- AgBa3BiO6 in R-3c, no. 167: r2SCAN field gradient Vzz (Bi) 2.42 ×10²¹ V/m², field gradient's asymmetry (Bi) 0.00, quadrupole coupling size (Bi) 24.6 MHz, highest NQR line (Bi) 4.11 MHz, field gradient Vzz (O) 7.95 ×10²¹ V/m², field gradient's asymmetry (O) 0.37
- AsRb3S11Ta2 in Cc, no. 9: r²SCAN+rVV10 field gradient Vzz (As) -19.2 ×10²¹ V/m², field gradient's asymmetry (As) 0.42, quadrupole coupling size (As) 145 MHz, highest NQR line (As) 74.4 MHz
- V4FeGe3 in I4/mcm: r2SCAN field gradient Vzz (V) 2.09 ×10²¹ V/m², field gradient's asymmetry (V) 0.85, quadrupole coupling size (V) 2.63 MHz, highest NQR line (V) 0.520 MHz, field gradient Vzz (Fe) -7.17 ×10²¹ V/m², field gradient's asymmetry (Fe) 0.00
- BaCuHoTe3 in Cmcm, no. 63: r²SCAN+rVV10 field gradient Vzz (Ba) -2.07 ×10²¹ V/m², field gradient's asymmetry (Ba) 0.77, quadrupole coupling size (Ba) 11.8 MHz, highest NQR line (Ba) 6.46 MHz, field gradient Vzz (Cu) 0.57 ×10²¹ V/m², field gradient's asymmetry (Cu) 1
- AgAl2Au2Sr in P-3m1, no. 164: r2SCAN field gradient Vzz (Al) 1.62 ×10²¹ V/m², field gradient's asymmetry (Al) 0.00, quadrupole coupling size (Al) 5.75 MHz, highest NQR line (Al) 1.72 MHz
- GaSnO2Cl in P21/m: r²SCAN+rVV10 field gradient Vzz (Cl) 17.3 ×10²¹ V/m², field gradient's asymmetry (Cl) 0.15, quadrupole coupling size (Cl) 34.2 MHz, highest NQR line (Cl) 17.2 MHz
- Ag2Al3Y3 in Cmcm, no. 63: r2SCAN field gradient Vzz (Ag) 5.88 ×10²¹ V/m², field gradient's asymmetry (Ag) 0.10
- CaO6Ra2Ru in Fm-3m, no. 225: r2SCAN field gradient Vzz (Ra) -4.73 ×10²¹ V/m², field gradient's asymmetry (Ra) 0.00, field gradient Vzz (Ca) -0.21 ×10²¹ V/m², field gradient's asymmetry (Ca) 0.00, quadrupole coupling size (Ca) 0.203 MHz, highest NQR line (Ca) 0.044 MHz
- GeNa2S5Zr in Cmc2_1, no. 36: r2SCAN field gradient Vzz (Zr) 5.25 ×10²¹ V/m², field gradient's asymmetry (Zr) 0.39, quadrupole coupling size (Zr) 22.3 MHz, highest NQR line (Zr) 6.51 MHz, field gradient Vzz (Ge) -10.5 ×10²¹ V/m², field gradient's asymmetry (Ge) 0.24
- GeI4Mg in C2/m, no. 12: r²SCAN+rVV10 field gradient Vzz (Mg) 0.031 ×10²¹ V/m², field gradient's asymmetry (Mg) 0.39, quadrupole coupling size (Mg) 0.151 MHz, highest NQR line (Mg) 0.044 MHz, field gradient Vzz (Ge) -0.27 ×10²¹ V/m², field gradient's asymmetry (Ge) 0.69
- La2P3Y in I4/mmm, no. 139: r²SCAN+rVV10 field gradient Vzz (La) 2.05 ×10²¹ V/m², field gradient's asymmetry (La) 0.00, quadrupole coupling size (La) 10.2 MHz, highest NQR line (La) 2.19 MHz, field gradient Vzz (Y) -3.49 ×10²¹ V/m², field gradient's asymmetry (Y) 0.00
- HfNb6Ti in Cmmm, no. 65: r2SCAN field gradient Vzz (Hf) -3.21 ×10²¹ V/m², field gradient's asymmetry (Hf) 0.17, quadrupole coupling size (Hf) 262 MHz, highest NQR line (Hf) 55.9 MHz, field gradient Vzz (Ti) 1.07 ×10²¹ V/m², field gradient's asymmetry (Ti) 0.28
- MoNbTaTi in Imm2, no. 44: r2SCAN field gradient Vzz (Mo) 6.27 ×10²¹ V/m², field gradient's asymmetry (Mo) 0.15, quadrupole coupling size (Mo) 3.34 MHz, highest NQR line (Mo) 0.996 MHz
- CaCl2Fr2I2 in I4/mmm, no. 139: r²SCAN+rVV10 field gradient Vzz (Fr) 3.50 ×10²¹ V/m², field gradient's asymmetry (Fr) 0.00, field gradient Vzz (Ca) 0.49 ×10²¹ V/m², field gradient's asymmetry (Ca) 0.00, quadrupole coupling size (Ca) 0.484 MHz, highest NQR line (Ca) 0.104 MHz
- RhRuS4 in P2_1/c, no. 14: r2SCAN field gradient Vzz (Rh) -3.59 ×10²¹ V/m², field gradient's asymmetry (Rh) 0.38, field gradient Vzz (Ru) -3.91 ×10²¹ V/m², field gradient's asymmetry (Ru) 0.24, quadrupole coupling size (Ru) 43.5 MHz, highest NQR line (Ru) 12.9 MHz
- Hf4YZn5 in P4/mmm, no. 123: r2SCAN field gradient Vzz (Y) -5.66 ×10²¹ V/m², field gradient's asymmetry (Y) 0.00